DFT results

compound & system & method & remark & potential energy gain after 14.98 fs [eV] & potential energy gain after 30.81 fs [eV] & potential energy gain after 45.37 fs [eV] & potential energy gain after 63.37 fs [eV] & potential energy gain after 84.37 fs [eV] & potential energy gain after 105.37 fs [eV] \\
\hline
initially bare monoclinic HfO2(-111), then modified (O replaced by 2 Br: 0.8 per nm²) & recoil ejection of Br from the surface, Br atom 0.20 Å below the topmost atom, with 2 Br-Hf bonds to the surface, 5.881 eV recoil along the outward surface normal, 1.31 nm² cell, 0 K, single trajectory & r2SCAN molecular dynamics & the fragment may still share charge with the slab where its flight was stopped & 0.63 & 1.60 & 2.32 & 2.96 & 3.50 & 3.88 \\